Crystal  Space group  Case  Method  Result
PbFCl-type lanthanum sulfofluoride  -  -  r2SCAN  elastic constant C33 140.3 GPa; elastic constant C44 49.76 GPa; Poisson's ratio (Hill average) 0.292; longitudinal speed of sound in a polycrystal 5.415 km/s; transverse speed of sound in a polycrystal 2.934 km/s; elastic Debye temperature 365.0 K
Ge5Sn  P3m1, no. 156  under 3 GPa pressure  PBEsol  volume 23.7 Å³/atom